Crystal  Space group  Case  Theory  Remark  Result
originally pristine α-quartz SiO$_{2}$(0001) siloxane surface that has adsorbed 3.5 HBr per square nanometer  -  1.44 nm² cell  HSE06//r2SCAN+rVV10  a rebuilt layer, which a real surface needn't reach  valence band maximum of the slab's upper half relative to vacuum -8.11 eV; LUMO energy of the top half of the slab with respect to the vacuum level -1.48 eV
wz-ZnO with a cation-site Ca concentration of 8.33%  -  (0001) film at 0% biaxial strain, one quasi-random Zn44Ca4O48 cell  r2SCAN+rVV10  -  effective coordination number (ECN) of Zn 4.0; d$_{mean}$(Zn), bond length 1.971 angstrom; effective coordination number (ECN) of Ca 4.0; d$_{mean}$(Ca), bond length 2.199 angstrom; effective coordination number (ECN) of O 3.9; d$_{mean}$(O), bond length 1.979 angstrom
Cl_Si at the Σ11 (113)[1$\bar{1}$0] symmetric tilt grain boundary in CaF2-type CoSi$_{2}$  -  one solute atom per 0.94 nm²  r²SCAN  not checked against measurements; may not be fully relaxed  E$_{seg}$ at the most stable segregation site, relative to a substitutional site in bulk CoSi$_{2}$ (negative if bound) -1.25 eV
non-crystalline In-Zn oxide of metal composition In:Zn = 1:3  -  In atom (bonded to 5 O at 2.11 to 2.16 Å), defect-free, quenched sample 4  LAK on r2SCAN geometries  such values missed their lab check, which had only other elements; a learned potential made the glass  ¹¹⁵In quadrupole coupling C_Q (eQV_zz/h) 213 MHz
Co-doped Σ5 (210)[001] symmetric tilt grain boundary of bcc Nb  -  one solute atom per 0.98 nm²  r²SCAN  only its sign was checked against measurements; the two sides sheared, so it depends on the coverage  Rice-Wang change in work of separation per solute atom, solute at its most stable site on either fracture surface (negative if embrittling) 0.54 eV; Δ(2γ_int), solute at its most stable site on either fracture surface 0.09 J m⁻²
180° polarization domain wall on (10$\bar{1}$0) in wurtzite-structure AlN  -  the zigzag inversion boundary IDB*, at +3% biaxial strain across the polar axis  HSE06 on r2SCAN+rVV10 geometries  not checked against measurements  E$_{DW}$ 213.3 mJ/m²; areal energy barrier for rigid domain-wall motion by one step 380.9 mJ/m²
a-InGaZnO$_{4}$ (low density, 5.53 g/cc)  -  O atom (bonded to 1 In, 1 Ga and 1 Zn at 1.87 to 2.03 Å), defect-free, quenched sample 1  r²SCAN  such values missed their lab check; a learned potential made the glass  electric quadrupole coupling constant C_Q of the O-17 nucleus 4.01 MHz; EFG asymmetry parameter η 0.57
tetragonal (P42/nmc) phase of Hf$_{0.5}$Zr$_{0.5}$O$_{2}$ doped with Sr on 3.12% of cation sites, with 1.56% of the O sites vacant for charge compensation  -  clamped to the polar phase's (001) plane at 0% biaxial strain, in its own lowest orientation, one quasi-random Zr16Hf15SrO63 cell  r²SCAN  not checked against measurements; the tetragonal cell is distorted, and is tetragonal only on average  shortest pseudocubic lattice parameter 5.057 angstrom; intermediate edge length of the pseudocubic cell 5.111 angstrom; pseudocubic long-axis length 5.278 angstrom
clean α-Al$_{2}$O$_{3}$(0001) surface with an adsorbed Ta_6 cluster  -  lowest form found, unreacted with the surface  HSE06+D3(BJ)//r2SCAN+rVV10  the same calculation in r2SCAN+rVV10 missed its lab check; the program warned about an electronic state; the flat form isn't level  −E$_{form}$ per atom of the adsorbed cluster, relative to isolated adatoms (positive = stable) 2.26 eV; per-atom atomization energy of the supported cluster, to free atoms and the bare surface 5.93 eV; fragmentation energy into adsorbed clusters of 4 and 2 atoms 4.30 eV
N_O with an additional H near the a-SiO$_{2}$/a-InGaZnO$_{4}$ interface, model 2  -  1.5 Å into the amorphous InGaZnO4 from interface 1  r²SCAN  one site in one model; a metastable level in HSE06; the glass itself may hold the carrier; the passivant doesn't stay bonded at the defect; includes a wider rearrangement of the stack; an unsure charge correction; its depth differs with its charge; the same calculation in HSE06 missed its lab check  defect level (+3/+2) above E$_{V}$ of a-InGaZnO$_{4}$ 1.07 eV; defect level (+2/+1) above E$_{V}$ of a-InGaZnO$_{4}$ 0.64 eV
a-InGaZnO (In:Ga:Zn = 2:2:1)  -  Ga atom (bonded to 4 O at 1.81 to 1.90 Å) (the lower in coupling of 2 such), defect-free, quenched sample 1  r2SCAN with semicore states  such values missed their lab check; a learned potential made the glass  ⁷¹Ga QCC (C_Q) -17.7 MHz
RuSb  Pnma  -  RPBE  not checked against measurements  ballistic-limit conductance per cross-sectional area, current crossing the (111) plane 0.664 ×10¹⁵ S/m²; mean ballistic G/A, averaged over all planes 0.609 ×10¹⁵ S/m²
otherwise Cl-covered Ge(001)-2×1  -  reaction GeH4(g) → GeH3* + H* (dissociative adsorption) at the two atoms of one dimer (bare Ge and bare Ge), 2.56 nm² cell  r2SCAN+rVV10  other bonds change too; the product isn't quite the equation's  zero-point vibrational energy (ZPVE) correction to the reaction energy of the product relative to the separated reactants -0.03 eV
Σ53 (6-41)[11-2] symmetric tilt grain boundary in fcc Al  -  -  PBEsol  not checked against measurements  ideal work of separation 1.84 J m⁻²
Cu monomer on Ru(0001) with a quarter of the first-layer atoms replaced by Ga  -  -  r2SCAN+rVV10  not checked against measurements; the slab's magnetism may be an artefact; the added element's arrangement is assumed  activation energy for adatom hopping along the easiest direction 0.323 eV
transition state for diffusion of H into the Al-terminated γ-TiAl(110) surface  -  indices of the four-atom cell, 1.5 H atoms/nm², between its most stable site up to 2.15 Å deep and that 2.15 to 4.3 Å deep  rev-vdW-DF2  -  ν$_{⊥}$(H) (lower of two modes perpendicular to the path, fixed host) 1477 cm⁻¹; upper transverse-mode frequency of hydrogen in the rigid-lattice approximation 1801 cm⁻¹